{"formula": "Ru2Pt intermetallic", "sg": "R32", "case": "neutral Pt vacancy, supercell of 24 atoms, under platinum-rich conditions", "xc": "PBEsol", "formation energy [eV]": 2.02}
{"formula": "hexagonal lithium peroxide", "sg": "P6_3/mmc", "case": "neutral Li vacancy (site 1 of 2), supercell of 32 atoms, under lithium-rich conditions", "xc": "PET-OMat-S (machine-learned potential)", "formation energy [eV]": 3.46}
{"formula": "barium titanate (BaTiO3)", "sg": "Pmm2", "case": "neutral Ti vacancy, (100) biaxial strain ε = +1.5%, 30-atom cell, relative to the pure elements", "xc": "PET-OMat-S (machine-learned potential)", "formation energy [eV]": 13.74}
{"formula": "SnGeSi4N8", "sg": "Pm", "case": "neutral Sn-on-Si antisite (site 3 of 4), 28-atom cell, from the pure elements", "xc": "PBE+D3(BJ)", "remark": "doubtful: it includes the strain energy of another functional's geometry", "formation energy [eV]": 4.05}
{"formula": "InGa2N3 (indium gallium nitride)", "sg": "P6_3mc", "case": "neutral In vacancy, supercell size: 36 atoms, reference: pure elements", "xc": "PBE+D3", "remark": "doubtful: it includes the strain energy of another functional's geometry", "formation energy [eV]": 5.90}
{"formula": "Hf2 I1 P1 Si2", "sg": "P4mm", "case": "neutral P vacancy, supercell size: 24 atoms, reference: pure elements", "xc": "SevenNet-0 (machine-learned potential)", "formation energy [eV]": 1.79}
{"formula": "C1 Ge11", "sg": "P3m1", "case": "neutral Ge vacancy (site 11 of 11), supercell of 36 atoms, under carbon-rich conditions", "xc": "MACE-MPA-0 (machine-learned potential)", "formation energy [eV]": 1.88}
{"formula": "Li2MgSi (lithium magnesium silicide)", "sg": "P-43m", "case": "neutral Mg vacancy (next to 8 Li, 2 Mg and 4 Si), supercell size: 32 atoms, reference: pure elements", "xc": "PBEsol", "formation energy [eV]": 0.52}
{"formula": "rock-salt PbTe", "sg": "Fm-3m", "case": "neutral Pb-on-Te antisite, 32-atom cell, Te-rich", "xc": "SevenNet-0 (machine-learned potential)", "formation energy [eV]": 2.19}
{"formula": "antiferrodistortive strontium titanate", "case": "neutral Ti vacancy, supercell size: 40 atoms, reference: pure elements", "xc": "revTPSS", "remark": "doubtful: it includes the strain energy of another functional's geometry", "formation energy [eV]": 15.18}
{"formula": "In4 S1 Se3", "sg": "P3m1", "case": "neutral S vacancy, supercell size: 32 atoms, reference: pure elements", "xc": "r2SCAN+D3(BJ)", "formation energy [eV]": 2.95}
{"formula": "NaLiAg6 intermetallic", "sg": "C2/m", "case": "neutral Ag-on-Na antisite, supercell size: 32 atoms, reference: pure elements", "xc": "PBEsol", "remark": "doubtful: it includes the strain energy of another functional's geometry", "formation energy [eV]": -0.04}
{"formula": "Ge1 Pd1 Pt1 Si1", "sg": "Pmn2_1", "case": "neutral N interstitial, supercell size: 32 atoms, reference: pure elements", "xc": "PBEsol", "formation energy [eV]": 1.92}
{"formula": "Ge5 N8 Si1", "sg": "I-4", "case": "neutral native N interstitial, supercell size: 28 atoms, reference: pure elements", "xc": "PBEsol", "formation energy [eV]": 3.77}
{"formula": "C2 Si1 Ti1", "sg": "R3m", "case": "neutral native C interstitial, supercell size: 28 atoms, reference: pure elements", "xc": "PET-OMat-S+D3(BJ) (machine-learned potential)", "formation energy [eV]": 1.48}
{"formula": "Ge2 N2 O1", "sg": "Cmc2_1", "case": "neutral O vacancy, supercell size: 30 atoms, reference: pure elements", "xc": "SCAN", "remark": "doubtful: it includes the strain energy of another functional's geometry", "formation energy [eV]": 3.35}
{"formula": "Ge1 Li1 Nb1 O5", "sg": "Pnma", "case": "neutral Li-on-Nb antisite, supercell size: 32 atoms, reference: pure elements", "xc": "MACE-MPA-0+D3(BJ) (machine-learned potential)", "formation energy [eV]": 10.93}
{"formula": "PbGe3 (lead germanide)", "sg": "P-4m2", "case": "neutral Pb vacancy, supercell of 32 atoms, under germanium-rich conditions", "xc": "LDA", "formation energy [eV]": 2.15}
{"formula": "Mo2CoAl intermetallic", "sg": "F-43m", "case": "neutral Mo vacancy (next to 4 Co and 4 Mo), supercell size: 32 atoms, reference: pure elements", "xc": "PBE", "formation energy [eV]": 1.98}
{"formula": "Ge1 Hf4 O16 Si1 Ti2", "sg": "P-4m2", "case": "neutral O vacancy (site 2 of 4), supercell size: 24 atoms, reference: pure elements", "xc": "MACE-MPA-0 (machine-learned potential)", "formation energy [eV]": 6.17}
{"formula": "WC-type niobium nitride", "sg": "P-6m2", "case": "neutral native N interstitial, Nb-rich chemical potentials, 36 atoms per supercell, biaxial ε∥ = -0.5% in (0001)", "xc": "SevenNet-l3i5 (machine-learned potential)", "formation energy [eV]": 5.35}
{"formula": "Cd3SSeTe", "sg": "P3m1", "case": "neutral Se vacancy, 24-atom cell, from the pure elements", "xc": "PBEsol", "formation energy [eV]": 2.78}
{"formula": "Sn3Si7 (tin silicide)", "sg": "Cm", "case": "neutral Sn vacancy (site 3 of 3), supercell of 30 atoms, under tin-rich conditions", "xc": "PBEsol", "remark": "doubtful", "formation energy [eV]": 2.38}
{"formula": "wurtzite AlN", "sg": "P63mc", "case": "neutral Al vacancy, 36-atom cell, N-rich", "xc": "PBEsol", "formation energy [eV]": 6.59}
{"formula": "NaLaBiI (sodium lanthanum bismuth iodide)", "sg": "P4/mmm", "case": "neutral Bi vacancy, supercell size: 32 atoms, reference: pure elements", "xc": "PBEsol+D3", "remark": "doubtful: it includes the strain energy of another functional's geometry", "formation energy [eV]": 3.56}
{"formula": "Mo1 Se2 Te2 W1", "sg": "P3m1", "case": "neutral Mo-on-Te antisite (next to 3 Mo), supercell size: 24 atoms, reference: pure elements", "xc": "PBE", "remark": "doubtful: it includes the strain energy of another functional's geometry", "formation energy [eV]": 3.97}
{"formula": "C1 V2", "sg": "P-3m1", "case": "neutral vanadium vacancy, C-rich chemical potentials, 27 atoms per supercell, biaxial ε∥ = +2.25% in (0001)", "xc": "PBE", "remark": "doubtful: it includes the strain energy of another functional's geometry", "formation energy [eV]": 3.66}
{"formula": "Ge1 Si5", "sg": "P3m1", "case": "neutral Si vacancy (site 4 of 10), supercell of 48 atoms, under silicon-rich conditions", "xc": "revPBE", "remark": "doubtful: it includes the strain energy of another functional's geometry", "formation energy [eV]": 2.75}
{"formula": "GaAlO3 (gallium aluminum oxide)", "sg": "R-3", "case": "neutral O vacancy, supercell size: 40 atoms, reference: pure elements", "xc": "r2SCAN", "formation energy [eV]": 5.85}
{"formula": "molybdenum tetraboride (MoB4)", "sg": "Immm", "case": "neutral Mo vacancy, supercell of 40 atoms, under boron-rich conditions", "xc": "revPBE", "remark": "doubtful: it includes the strain energy of another functional's geometry", "formation energy [eV]": 3.65}
{"formula": "NaAlSi (sodium aluminum silicide)", "sg": "Cmme", "case": "neutral Na vacancy, (110) biaxial strain ε = -1%, 24-atom cell, relative to the pure elements", "xc": "MACE-MPA-0 (machine-learned potential)", "remark": "doubtful", "formation energy [eV]": 0.99}
{"formula": "gallium telluride (GaTe)", "case": "neutral Te vacancy in a sheet, supercell of 36 atoms, under gallium-rich conditions", "xc": "WC", "remark": "doubtful: it includes the strain energy of another functional's geometry", "formation energy [eV]": 1.74}